Computed values

Task: estimate the PBE result for ordered Ba0.5Ca0.5ReH9 (space group No. 164) (+1.2% uniaxial strain along [0001]).
Answer: unit-cell parameter a 5.028 Å, cell parameter along the c axis 9.385 Å, calculated density 4.590 g/cm^3, mean distance to the closest neighbouring atom 1.783 Å, minimum first-shell coordination distance d_min of H 1.673 Å and longest center-to-vertex distance in the H coordination polyhedron 2.066 Å

Q: What does HSEsol give for In2YAlN4 (space group Fmm2) (remark: doubtful: it includes the strain energy of another functional's geometry)?
A: The energy difference ΔE with respect to the I-4 ordered configuration is -17.21 meV atom⁻¹.